r2SCAN gives the 119Sn Mössbauer spectrum of CuAlSnS4 (Imma) an isomer shift (IS) at the Sn site relative to CaSnO3 or SnO2 of 1.23 mm/s, a QS(Sn) of 0.21 mm/s, an electric field gradient (EFG) Vzz at tin nuclei of -2.46 ×10²¹ V/m² and a tin electric field gradient (EFG) asymmetry parameter of 0.40. r2SCAN+rVV10 gives the 119Sn Mössbauer spectrum of RbSnP (P63mc) an isomer shift (IS) at the Sn site relative to CaSnO3 or SnO2 of 2.30 mm/s, a QS(Sn) of 1.45 mm/s, an electric field gradient (EFG) Vzz at tin nuclei of -17.5 ×10²¹ V/m² and a tin electric field gradient (EFG) asymmetry parameter of 0.00. r2SCAN+rVV10 gives 119Sn Mössbauer spectroscopy of SnCrCsSe4 (Pm) an isomer shift (IS) at the Sn site relative to CaSnO3 or SnO2 of 1.44 mm/s, a QS(Sn) of 0.21 mm/s, an electric field gradient (EFG) Vzz at tin nuclei of -2.49 ×10²¹ V/m² and a tin electric field gradient (EFG) asymmetry parameter of 0.02. r2SCAN+rVV10 predicts that 119Sn Mössbauer spectroscopy of SnTl2ClF5 (I4mm) has an isomer shift (IS) at the Sn site relative to CaSnO3 or SnO2 of -0.05 mm/s, a QS(Sn) of 0.07 mm/s, an electric field gradient (EFG) Vzz at tin nuclei of -0.87 ×10²¹ V/m² and a tin electric field gradient (EFG) asymmetry parameter of 0.00. r2SCAN gives the 119Sn Mössbauer spectrum of RhPdSn (P63/mmc) an isomer shift (IS) at the Sn site relative to CaSnO3 or SnO2 of 1.51 mm/s, a QS(Sn) of -1.10 mm/s, an electric field gradient (EFG) Vzz at tin nuclei of 13.3 ×10²¹ V/m² and a tin electric field gradient (EFG) asymmetry parameter of 0.00. r2SCAN predicts that 119Sn Mössbauer spectroscopy of Sn3PtRh2La3 (P-62m) has an isomer shift (IS) at the Sn site relative to CaSnO3 or SnO2 of 1.83 mm/s, a QS(Sn) of -0.83 mm/s, an electric field gradient (EFG) Vzz at tin nuclei of 9.40 ×10²¹ V/m² and a tin electric field gradient (EFG) asymmetry parameter of 0.62. r2SCAN gives 119Sn Mössbauer spectroscopy of SnPtP (P2_1/c) an isomer shift (IS) at the Sn site relative to CaSnO3 or SnO2 of 1.98 mm/s, a QS(Sn) of 0.68 mm/s, an electric field gradient (EFG) Vzz at tin nuclei of -7.97 ×10²¹ V/m² and a tin electric field gradient (EFG) asymmetry parameter of 0.39. r2SCAN gives 119Sn Mössbauer spectroscopy of filled skutterudite SnCo4Sb12 an isomer shift (IS) at the Sn site relative to CaSnO3 or SnO2 of 3.20 mm/s and a QS(Sn) of 0.00 mm/s. r2SCAN gives the 119Sn Mössbauer spectrum of Ta5VSn2 (P-4m2) an isomer shift (IS) at the Sn site relative to CaSnO3 or SnO2 of 1.28 mm/s, a QS(Sn) of -0.16 mm/s, an electric field gradient (EFG) Vzz at tin nuclei of 1.91 ×10²¹ V/m² and a tin electric field gradient (EFG) asymmetry parameter of 0.45. r2SCAN gives 119Sn Mössbauer spectroscopy of Sn6AuTi10 (P-31m) an isomer shift (IS) at the Sn site relative to CaSnO3 or SnO2 of 1.69 mm/s, a QS(Sn) of -0.85 mm/s, an electric field gradient (EFG) Vzz at tin nuclei of 9.74 ×10²¹ V/m² and a tin electric field gradient (EFG) asymmetry parameter of 0.55. r2SCAN gives 119Sn Mössbauer spectroscopy of VSnF4 (Cmmm) an isomer shift (IS) at the Sn site relative to CaSnO3 or SnO2 of 4.54 mm/s, a QS(Sn) of 0.11 mm/s, an electric field gradient (EFG) Vzz at tin nuclei of -1.21 ×10²¹ V/m² and a tin electric field gradient (EFG) asymmetry parameter of 0.91. r2SCAN gives 119Sn Mössbauer spectroscopy of Sn2CoMg2 (C2/c) an isomer shift (IS) at the Sn site relative to CaSnO3 or SnO2 of 2.04 mm/s, a QS(Sn) of -1.94 mm/s, an electric field gradient (EFG) Vzz at tin nuclei of 20.5 ×10²¹ V/m² and a tin electric field gradient (EFG) asymmetry parameter of 0.94. r2SCAN gives 119Sn Mössbauer spectroscopy of Sn2AgCa2 (P4/mbm) an isomer shift (IS) at the Sn site relative to CaSnO3 or SnO2 of 2.03 mm/s, a QS(Sn) of 1.93 mm/s, an electric field gradient (EFG) Vzz at tin nuclei of -23.2 ×10²¹ V/m² and a tin electric field gradient (EFG) asymmetry parameter of 0.04. r2SCAN gives the 119Sn Mössbauer spectrum of Na2BaSr2Sn2 (R-3m) an isomer shift (IS) at the Sn site relative to CaSnO3 or SnO2 of 1.83 mm/s, a QS(Sn) of -0.21 mm/s, an electric field gradient (EFG) Vzz at tin nuclei of 2.54 ×10²¹ V/m² and a tin electric field gradient (EFG) asymmetry parameter of 0.00. r2SCAN gives 119Sn Mössbauer spectroscopy of Sn2Zn2Sr (I4/mmm) an isomer shift (IS) at the Sn site relative to CaSnO3 or SnO2 of 2.24 mm/s, a QS(Sn) of 1.49 mm/s, an electric field gradient (EFG) Vzz at tin nuclei of -18.0 ×10²¹ V/m² and a tin electric field gradient (EFG) asymmetry parameter of 0.00. r2SCAN predicts that 119Sn Mössbauer spectroscopy of SnCrAlO6 (P4_2nm) has an isomer shift (IS) at the Sn site relative to CaSnO3 or SnO2 of 0.13 mm/s, a QS(Sn) of -0.47 mm/s, an electric field gradient (EFG) Vzz at tin nuclei of 5.58 ×10²¹ V/m² and a tin electric field gradient (EFG) asymmetry parameter of 0.21. r2SCAN predicts that 119Sn Mössbauer spectroscopy of SnRhCe (P-62m) has an isomer shift (IS) at the Sn site relative to CaSnO3 or SnO2 of 1.76 mm/s. r2SCAN predicts that 119Sn Mössbauer spectroscopy of WSn3Pb4O13 (R3m) has an isomer shift (IS) at the Sn site relative to CaSnO3 or SnO2 of 0.09 mm/s, a QS(Sn) of -0.88 mm/s, an electric field gradient (EFG) Vzz at tin nuclei of 10.6 ×10²¹ V/m² and a tin electric field gradient (EFG) asymmetry parameter of 0.16. r2SCAN+rVV10 gives the 119Sn Mössbauer spectrum of Rb2Cr2SnSe6 (C2/m) an isomer shift (IS) at the Sn site relative to CaSnO3 or SnO2 of 1.50 mm/s, a QS(Sn) of 0.15 mm/s, an electric field gradient (EFG) Vzz at tin nuclei of -1.83 ×10²¹ V/m² and a tin electric field gradient (EFG) asymmetry parameter of 0.34. r2SCAN predicts that the 119Sn Mössbauer spectrum of SrPt2GaSn (P21/m) has an isomer shift (IS) at the Sn site relative to CaSnO3 or SnO2 of 1.69 mm/s, a QS(Sn) of -0.35 mm/s, an electric field gradient (EFG) Vzz at tin nuclei of 4.21 ×10²¹ V/m² and a tin electric field gradient (EFG) asymmetry parameter of 0.19. r2SCAN+rVV10 gives 119Sn Mössbauer spectroscopy of SnTlSbBr6 (P4_2nm) an isomer shift (IS) at the Sn site relative to CaSnO3 or SnO2 of 4.07 mm/s, a QS(Sn) of 0.14 mm/s, an electric field gradient (EFG) Vzz at tin nuclei of -1.63 ×10²¹ V/m² and a tin electric field gradient (EFG) asymmetry parameter of 0.34. r2SCAN gives 119Sn Mössbauer spectroscopy of SnZn3Mg2 (P6_3/mmc) an isomer shift (IS) at the Sn site relative to CaSnO3 or SnO2 of 2.13 mm/s, a QS(Sn) of -1.52 mm/s, an electric field gradient (EFG) Vzz at tin nuclei of 18.3 ×10²¹ V/m² and a tin electric field gradient (EFG) asymmetry parameter of 0.00. r2SCAN+rVV10 gives 119Sn Mössbauer spectroscopy of SnHgCu2Se4 (Pmn2_1) an isomer shift (IS) at the Sn site relative to CaSnO3 or SnO2 of 1.88 mm/s, a QS(Sn) of -0.10 mm/s, an electric field gradient (EFG) Vzz at tin nuclei of 1.12 ×10²¹ V/m² and a tin electric field gradient (EFG) asymmetry parameter of 0.54. r2SCAN+rVV10 predicts that 119Sn Mössbauer spectroscopy of SnCrS3 (P2_1/m) has an isomer shift (IS) at the Sn site relative to CaSnO3 or SnO2 of 2.39 mm/s, a QS(Sn) of 0.51 mm/s, an electric field gradient (EFG) Vzz at tin nuclei of -5.80 ×10²¹ V/m² and a tin electric field gradient (EFG) asymmetry parameter of 0.60.